First-principles data

1. CHCO* → CH* + CO* on Mo(110): harmonic transition-state theory on RPBE//rev-vdW-DF2 log10 k$_{fwd}$ (s⁻¹) at 200 °C 5.8, log10 k$_{fwd}$ (s⁻¹) at 300 °C 7.1, log10 k$_{fwd}$ (s⁻¹) at 400 °C 8.1, 300 °C reverse rate constant per site at unit coverages, log10(k/s⁻¹) 3.2